formula; symmetry; case; experiment; functional; remark; incompressibility [GPa]
Cu; -; -; bulk modulus 140 GPa (fcc); LDA; -; 190
BiPCr2O6; R3; -; -; PET-OMat-S (machine-learned potential); not the ground state; 96
Bi3Rb2; No. 69; -; -; PET-OMat-S (machine-learned potential); -; 18
KBa4Bi3O; I4/mcm; on the lattice of KBa4Sb3O; -; PBE; -; 29
PdNiGe; P3m1; -; -; PET-OMat-S (machine-learned potential); -; 108
Ga4PSb3; No. 215; -; -; PET-MAD-S 1.6 (machine-learned potential); -; 54
AlIn4SbAs4; No. 8; -; -; SevenNet-l3i5 (machine-learned potential); -; 50
cubic antiperovskite SnCa3O; -; -; -; PBE; -; 55